Simulation summary

* Li6ZnO4 (P42/nmc, tetragonal), +0.5% biaxial strain in the (001) plane: rigid-ion Morse (force field) lowest zone-center optical phonon frequency (negative if imaginary) 151.0 cm-1
* 1T-TaSe2 (P-3m1): r2SCAN+rVV10 lowest zone-center optical phonon frequency (negative if imaginary) 149.5 cm-1
* InGaAlP3 (P3m1, trigonal): PET-OMat-S (machine-learned potential) lowest zone-center optical phonon frequency (negative if imaginary) 58.25 cm-1
* TiZr2TaSi4 (Pmm2, orthorhombic): PET-OMAD-S (machine-learned potential) lowest zone-center optical phonon frequency (negative if imaginary) -68.63 cm-1
* Ca2ZnN2 (I4/mmm, tetragonal), on the lattice of Sr2ZnN2: PBEsol lowest zone-center optical phonon frequency (negative if imaginary) 77.99 cm-1
* rock-salt lead(II) selenide (Fm-3m, cubic), +2% uniaxial strain along [110]: LDA lowest zone-center optical phonon frequency (negative if imaginary) 11.94 cm-1
* AlB2-type yttrium diboride, -2% uniaxial strain along [11-20]: PET-MAD-S 1.6 (machine-learned potential) lowest zone-center optical phonon frequency (negative if imaginary) 321.7 cm-1
* LaCu4Al8 (I4/mmm, tetragonal): PET-MAD-S 1.6 (machine-learned potential) lowest zone-center optical phonon frequency (negative if imaginary) 92.83 cm-1
* La2MnAlO6 (P4/mmm, tetragonal): PET-OMat-S (machine-learned potential) lowest zone-center optical phonon frequency (negative if imaginary) 57.83 cm-1
* SrAg2Si2 (I4/mmm, tetragonal), +2% biaxial strain in the (001) plane: PET-OMAD-S (machine-learned potential) lowest zone-center optical phonon frequency (negative if imaginary) 76.30 cm-1
* FeCo2Ni3 (P2/m, monoclinic): MACE-MPA-0 (machine-learned potential) lowest zone-center optical phonon frequency (negative if imaginary) 119.9 cm-1
* wurtzite indium(III) antimonide: MACE-MPA-0+D3(BJ) (machine-learned potential) lowest zone-center optical phonon frequency (negative if imaginary) 32.19 cm-1
* Ba2SrTi3O9 (Cmmm, orthorhombic): rigid-ion Morse (force field) lowest zone-center optical phonon frequency (negative if imaginary) 91.31 cm-1
* InCuGa2O4 (P-6m2, hexagonal): SevenNet-l3i5+D3(BJ) (machine-learned potential) lowest zone-center optical phonon frequency (negative if imaginary) 29.03 cm-1
* LaPd2As2 (P4/mmm, tetragonal): PBE lowest zone-center optical phonon frequency (negative if imaginary) 75.63 cm-1
* butter of antimony, freestanding sheet: PET-MAD-S 1.6 (machine-learned potential) lowest zone-center optical phonon frequency (negative if imaginary) -130.7 cm-1
* Ga3NAsSb (P3m1, trigonal): PET-MAD-S 1.6 (machine-learned potential) lowest zone-center optical phonon frequency (negative if imaginary) 33.64 cm-1
* ordered Mg0.5Zn0.5Se0.5Te0.5 (R3m, rhombohedral): PET-OMAD-S (machine-learned potential) lowest zone-center optical phonon frequency (negative if imaginary) 36.47 cm-1
* NdLaCrGa6 (F-43m): PET-OMat-S (machine-learned potential) lowest zone-center optical phonon frequency (negative if imaginary) 70.88 cm-1
* soda niter (sodium nitrate): PBEsol lowest zone-center optical phonon frequency (negative if imaginary) 68.88 cm-1, average ε∞ 2.281, long-wavelength refractive index n∞ averaged over polarisation directions 1.510, refractive index difference ne − no -0.231 [experimental value: refractive index 1.5 (nitratine, at 589 nm, mean refractive index), size of the birefringence 0.251 (nitratite, at 589 nm, uniaxial negative)]
* boron nitride (Fmm2, orthorhombic), +3% biaxial strain in the (010) plane: GFN1-xTB (tight binding) lowest zone-center optical phonon frequency (negative if imaginary) 657.9 cm-1
* ordered CsTa0.5Nb0.5O3 (Fm-3m, cubic): PBE lowest zone-center optical phonon frequency (negative if imaginary) -328.4 cm-1
* B20 RuGe (P213), +1.5% biaxial strain in the (001) plane, other dimensions held: MACE-MPA-0+D3(BJ) (machine-learned potential) lowest zone-center optical phonon frequency (negative if imaginary) 119.0 cm-1
* 2H-aluminum nitride, +2.4% biaxial strain in the (11-20) plane, other dimensions held: PBE+D3 lowest zone-center optical phonon frequency (negative if imaginary) 233.2 cm-1
* BaSr2Zn3O6 (C2, monoclinic): revPBE lowest zone-center optical phonon frequency (negative if imaginary) 64.19 cm-1
* ordered Zr0.5Ti0.5Si0.75Ge0.25 (Pm, monoclinic): MACE-MPA-0 (machine-learned potential) lowest zone-center optical phonon frequency (negative if imaginary) 118.0 cm-1
* 1T-hafnium disulphide (P-3m1, trigonal), +3.38% shear strain between [1-100] and [11-20]: PBE+D3(BJ) lowest zone-center optical phonon frequency (negative if imaginary) 146.6 cm-1
* CaPbTi2O6 (I4mm, tetragonal): MACE-MPA-0 (machine-learned potential) lowest zone-center optical phonon frequency (negative if imaginary) -50.29 cm-1
* rhombohedral barium titanium oxide (R3m, rhombohedral), +1.6% biaxial strain in the (10-10) plane: PBE lowest zone-center optical phonon frequency (negative if imaginary) 147.6 cm-1
* TiPtSi (Pnma, orthorhombic), -4.5% biaxial strain in the (001) plane: PBEsol lowest zone-center optical phonon frequency (negative if imaginary) 90.23 cm-1
* lanthanum hexaboride (Pm-3m, cubic): PBEsol lowest zone-center optical phonon frequency (negative if imaginary) 186.3 cm-1
* YbTiWO6 (P4mm, tetragonal): PET-OMat-S (machine-learned potential) lowest zone-center optical phonon frequency (negative if imaginary) -88.25 cm-1